Calculated properties

HSE06 hybrid DFT predicts that wurtzite AlN doped with Ge (12.5% of cation sites), charge-compensated by cation vacancies (4.17% of cation sites) (σ = 0, single SQS configuration, Al40Ge6N48) has a longitudinal wave velocity along the c axis at constant electric displacement of 10.22 km s⁻¹. DFT-LDA gives wurtzite AlN doped with 16.7% La on the cation sites ((0001)-oriented film at +1% biaxial strain, single Al40La8N48 special quasirandom structure) (remark: not checked against measurements) a longitudinal wave velocity along the c axis at constant electric displacement of 8.47 km s⁻¹. r²SCAN+rVV10 gives wurtzite GaN with Ca on 8.33% of the cation sites and Hf on 8.33% of the cation sites ((0001) film at 0% biaxial strain, one quasi-random Ga40Ca4Hf4N48 cell) (remark: not checked against measurements) a longitudinal wave velocity along the c axis at constant electric displacement of 7.07 km s⁻¹. r2SCAN meta-GGA predicts that wurtzite ZnO with Sr on 16.7% of the cation sites (stress-free, one quasi-random Zn40Sr8O48 cell) (remark: not checked against measurements) has a longitudinal wave velocity along the c axis at constant electric displacement of 5.77 km s⁻¹. r²SCAN+rVV10 gives wurtzite-type GaN with magnesium substituted on 16.7% and niobium on 8.33% of the cation sites (σ = 0, single SQS configuration, Ga36Mg8Nb4N48) (remark: not checked against measurements) a longitudinal wave velocity along the c axis at constant electric displacement of 7.63 km s⁻¹. HSE06 hybrid DFT gives wurtzite Al0.83Sc0.17N doped with 2.08% Gd on the cation sites (σ = 0, single SQS configuration, Al39Sc8GdN48) a longitudinal wave velocity along the c axis at constant electric displacement of 9.53 km s⁻¹. DFT-LDA gives wurtzite-phase GaN ((0001) film, biaxial in-plane strain of -3%) (remark: not checked against measurements) a longitudinal wave velocity along the c axis at constant electric displacement of 8.57 km s⁻¹. DFT-LDA predicts that wurtzite-type AlN with zinc substituted on 8.33% and titanium on 8.33% of the cation sites ((0001)-oriented film at +2% biaxial strain, single Al40Zn4Ti4N48 special quasirandom structure) (remark: not checked against measurements) has a longitudinal wave velocity along the c axis at constant electric displacement of 9.32 km s⁻¹. r2SCAN meta-GGA gives wurtzite-type Al0.67Sc0.33N with calcium substituted on 4.17% and titanium on 4.17% of the cation sites (σ = 0, single SQS configuration, Al28Sc16Ti2Ca2N48) a longitudinal wave velocity along the c axis at constant electric displacement of 8.52 km s⁻¹. r²SCAN+rVV10 predicts that wurtzite GaN with La on 33.3% of the cation sites (stress-free, one quasi-random Ga32La16N48 cell) (remark: not checked against measurements) has a longitudinal wave velocity along the c axis at constant electric displacement of 5.88 km s⁻¹. DFT-LDA predicts that wurtzite Al0.67Sc0.33N doped with 16.7% Ga on the cation sites ((0001)-oriented film at -1% biaxial strain, single Al24Sc16Ga8N48 special quasirandom structure) (remark: not checked against measurements) has a longitudinal wave velocity along the c axis at constant electric displacement of 8.24 km s⁻¹. r²SCAN+rVV10 gives wurtzite AlN with Ca on 25% of the cation sites and Ta on 12.5% of the cation sites (stress-free, one quasi-random Al30Ca12Ta6N48 cell) a longitudinal wave velocity along the c axis at constant electric displacement of 6.47 km s⁻¹. r2SCAN meta-GGA predicts that wurtzite GaN with Gd on 8.33% of the cation sites ((0001) film at +3% biaxial strain, one quasi-random Ga44Gd4N48 cell) (remark: not checked against measurements) has a longitudinal wave velocity along the c axis at constant electric displacement of 7.11 km s⁻¹. r2SCAN meta-GGA gives wurtzite-type GaN with magnesium substituted on 4.17% and silicon on 4.17% of the cation sites (σ = 0, single SQS configuration, Ga44Mg2Si2N48) (remark: not checked against measurements) a longitudinal wave velocity along the c axis at constant electric displacement of 8.23 km s⁻¹. r2SCAN meta-GGA predicts that wurtzite ZnO doped with 58.3% Mg on the cation sites (σ = 0, single SQS configuration, Mg28Zn20O48) (remark: not checked against measurements) has a longitudinal wave velocity along the c axis at constant electric displacement of 7.22 km s⁻¹. DFT-LDA gives wurtzite-phase AlN ((0001) film, biaxial in-plane strain of 0%) (remark: not checked against measurements) a longitudinal wave velocity along the c axis at constant electric displacement of 10.99 km s⁻¹. r²SCAN+rVV10 gives wurtzite Al0.83Sc0.17N doped with 16.7% In on the cation sites (σ = 0, single SQS configuration, Al32Sc8In8N48) a longitudinal wave velocity along the c axis at constant electric displacement of 8.66 km s⁻¹. HSE06 hybrid DFT predicts that wurtzite GaN with Sc on 50% of the cation sites, with the dopants confined to every second basal plane (stress-free, Ga24Sc24N48 cell) (remark: not checked against measurements) has a longitudinal wave velocity along the c axis at constant electric displacement of 7.11 km s⁻¹. DFT-LDA predicts that wurtzite Al0.75Sc0.25N doped with Si (6.25% of cation sites), charge-compensated by cation vacancies (2.08% of cation sites) ((0001)-oriented film at -3% biaxial strain, single Al32Sc12Si3N48 special quasirandom structure) (remark: not checked against measurements) has a longitudinal wave velocity along the c axis at constant electric displacement of 9.59 km s⁻¹. r2SCAN meta-GGA gives wurtzite-type AlN with magnesium substituted on 16.7% and silicon on 16.7% of the cation sites ((0001)-oriented film at +2% biaxial strain, single Al32Mg8Si8N48 special quasirandom structure) (remark: not checked against measurements) a longitudinal wave velocity along the c axis at constant electric displacement of 10.28 km s⁻¹. GGA-PBEsol gives wurtzite Zn0.67Mg0.33O doped with Sc (4.17% of cation sites), charge-compensated by cation vacancies (2.08% of cation sites) (σ = 0, single SQS configuration, Zn29Mg16Sc2O48) (remark: not checked against measurements) a longitudinal wave velocity along the c axis at constant electric displacement of 6.37 km s⁻¹. HSE06 hybrid DFT gives wurtzite-type AlN with zinc substituted on 8.33% and zirconium on 8.33% of the cation sites (σ = 0, single SQS configuration, Al40Zn4Zr4N48) a longitudinal wave velocity along the c axis at constant electric displacement of 9.59 km s⁻¹. r²SCAN+rVV10 gives wurtzite-type GaN with strontium substituted on 12.5% and hafnium on 12.5% of the cation sites (σ = 0, single SQS configuration, Ga36Sr6Hf6N48) (remark: not checked against measurements) a longitudinal wave velocity along the c axis at constant electric displacement of 6.41 km s⁻¹. r2SCAN meta-GGA gives wurtzite GaN doped with 33.3% Sc on the cation sites ((0001)-oriented film at -1% biaxial strain, single Ga32Sc16N48 special quasirandom structure) (remark: not checked against measurements) a longitudinal wave velocity along the c axis at constant electric displacement of 7.32 km s⁻¹. r2SCAN meta-GGA predicts that wurtzite GaN doped with 16.7% La on the cation sites ((0001)-oriented film at 0% biaxial strain, single Ga40La8N48 special quasirandom structure) (remark: not checked against measurements) has a longitudinal wave velocity along the c axis at constant electric displacement of 6.84 km s⁻¹. DFT-LDA predicts that wurtzite ZnO ((0001) film at +1% biaxial strain) (remark: not checked against measurements) has a longitudinal wave velocity along the c axis at constant electric displacement of 6.38 km s⁻¹. HSE06 hybrid DFT predicts that wurtzite Ga0.75Sc0.25N with Al on 16.7% of the cation sites (stress-free, one quasi-random Ga28Sc12Al8N48 cell) (remark: not checked against measurements) has a longitudinal wave velocity along the c axis at constant electric displacement of 7.71 km s⁻¹. DFT-LDA predicts that hexagonal wurtzite AlN having Zn on 6.25% of its cation sites and compensating vacancies on 2.08% of its N sites (σ = 0, single SQS configuration, Al45Zn3N47) has a longitudinal wave velocity along the c axis at constant electric displacement of 10.36 km s⁻¹. r²SCAN+rVV10 predicts that wurtzite Al0.75Sc0.25N doped with 8.33% Lu on the cation sites (σ = 0, single SQS configuration, Al32Sc12Lu4N48) has a longitudinal wave velocity along the c axis at constant electric displacement of 8.13 km s⁻¹. GGA-PBEsol gives wurtzite GaN doped with 25% La on the cation sites (σ = 0, single SQS configuration, Ga36La12N48) (remark: not checked against measurements) a longitudinal wave velocity along the c axis at constant electric displacement of 6.15 km s⁻¹. GGA-PBEsol predicts that wurtzite AlN doped with In (8.33% of all cation sites), with the dopants filling adjacent c-planes in sequence (no applied stress or strain, modeled with an Al44In4N48 cell) has a longitudinal wave velocity along the c axis at constant electric displacement of 10.02 km s⁻¹. r²SCAN+rVV10 gives wurtzite GaN doped with 16.7% In on the cation sites ((0001)-oriented film at +2% biaxial strain, single Ga40In8N48 special quasirandom structure) (remark: not checked against measurements) a longitudinal wave velocity along the c axis at constant electric displacement of 7.38 km s⁻¹.